A neutral phosphorus vacancy (VP) (next to 3 Al and 1 Ga) in Al4GaP5 (space group Imm2) (30-atom cell, from the pure elements) was studied in WC (remark: doubtful: it includes the strain energy of another functional's geometry), where its defect formation enthalpy ΔH_f equals 3.94 eV.
Within r2SCAN meta-GGA, neutral hydrogen in an interstitial position (H_i) in ZrHf3S8 (space group P-3m1) (36-atom cell, from the pure elements) (remark: doubtful: it includes the strain energy of another functional's geometry) is found to have a defect formation enthalpy ΔH_f of 1.07 eV.
Within PBE+D3(BJ), a neutral selenium vacancy (VSe) in Zr2SeTe3 (space group P3m1) (24-atom cell, from the pure elements) is found to have a defect formation enthalpy ΔH_f of 3.75 eV.
Within DFT-LDA, a neutral H interstitial in wurtzite ZnO (space group P63mc) (36-atom cell, O-rich) (remark: doubtful: it includes the strain energy of another functional's geometry) is found to have a defect formation enthalpy ΔH_f of 0.62 eV.
Within DFT (PBEsol), a neutral Cu vacancy in Mg6CuSb (space group Amm2) (32-atom cell, from the pure elements) is found to have a defect formation enthalpy ΔH_f of 0.29 eV.
Within DFT (PBE), neutral tin on the sulfur site (SnS) (site 3 of 3) in a sheet of Sn2TaS5Se (36-atom cell, from the pure elements) (remark: doubtful: it includes the strain energy of another functional's geometry) is found to have a defect formation enthalpy ΔH_f of 1.27 eV.
Within DFT (PBE), neutral lithium in an interstitial position (Li_i) in SnSi5C6 (space group P3m1) (48-atom cell, from the pure elements) (remark: doubtful: it includes the strain energy of another functional's geometry) is found to have a defect formation enthalpy ΔH_f of 2.73 eV.
Within MACE-MPA-0 (machine-learned potential), a neutral oxygen vacancy (VO) (site 3 of 4) in Cd2Mg5O7 (space group C2/m) (42-atom cell, from the pure elements) is found to have a defect formation enthalpy ΔH_f of 5.87 eV.
Within RPBE, a neutral Sc vacancy in ScInN2 (space group R-3m) (28-atom cell, from the pure elements) (remark: doubtful: it includes the strain energy of another functional's geometry) is found to have a defect formation enthalpy ΔH_f of 8.56 eV.
Neutral interstitial magnesium (Mg_i) in NbMg14Ca (space group P-6m2) (48-atom cell, from the pure elements) was studied in DFT (PBEsol), where its defect formation enthalpy ΔH_f equals 1.44 eV.
Within DFT (PBEsol), neutral arsenic on the phosphorus site (AsP) (site 3 of 3) in a sheet of AsP (36-atom cell, P-rich) is found to have a defect formation enthalpy ΔH_f of -0.18 eV.
A neutral oxygen vacancy (VO) (site 6 of 6) in Ti3SrBa2O9 (space group P4mm) (30-atom cell, from the pure elements) was studied in SevenNet-0 (machine-learned potential), where its defect formation enthalpy ΔH_f equals 4.84 eV.
Neutral sulfur on the nickel site (SNi) in dwornikite (H2NiSO5) (36-atom cell, from the pure elements) was studied in DFT (PBE), where its defect formation enthalpy ΔH_f equals 4.15 eV.
Within SevenNet-l3i5 (machine-learned potential), a neutral oxygen vacancy (VO) (site 1 of 3) in SiO2 (space group Ima2) (36-atom cell, O-rich) is found to have a defect formation enthalpy ΔH_f of 5.31 eV.
Within SevenNet-0 (machine-learned potential), a neutral lanthanum vacancy (VLa) in YLaO3 (space group P3m1) (30-atom cell, from the pure elements) is found to have a defect formation enthalpy ΔH_f of 11.62 eV.
Within optB86b-vdW, neutral titanium on the sulfur site (TiS) (next to 3 Ti) in PtTiS4 (space group P-3m1) (24-atom cell, from the pure elements) (remark: doubtful: it includes the strain energy of another functional's geometry) is found to have a defect formation enthalpy ΔH_f of 3.14 eV.